[r2SCAN+U] Bi12NiO20 (space group C2): density = 9.08 g/cm³, energy above competing phases = 45 meV/atom
[r2SCAN+rVV10] TiAg5S4 (space group P-1, no. 2): volume = 18.4 Å³/atom
[r2SCAN+rVV10] Pd3SnO5 (space group P2/m): volume = 12.3 Å³/atom
[r2SCAN+rVV10] MoGeBi (space group P-4m2, no. 115): volume = 21.3 Å³/atom